DFT results

[phonons at Γ and the response to a field (r²SCAN)] Zn3Sn2O7 (space group Cmc2_1): effective polar phonon frequency in energy units = 44 meV
[phonons at Γ and the response to a field (r²SCAN)] thortveitite-type indium germanate (space group C2/m): effective polar phonon frequency in energy units = 25 meV
[phonons at Γ and the response to a field (r²SCAN+rVV10)] Ba3In4O9 (space group R32): effective polar phonon frequency in energy units = 38 meV
[DFT (r2SCAN)] ScAlCO (space group R-3m), temperature: 300, carriers: holes, doping: 19: effective polar phonon frequency in energy units = 71 meV, P-wave modulus (AMSET input) = 358 GPa